[r2SCAN+rVV10] Tl2HfI5Cl (space group I4mm): mean atomic volume = 38 Å3/atom
[r2SCAN meta-GGA] FeMo₂S₄ (space group C2/c), (001)-oriented surface, terminated by a half-occupied layer of Fe, with S beneath, from the bulk band edges: electron affinity (EA) = 3.5 eV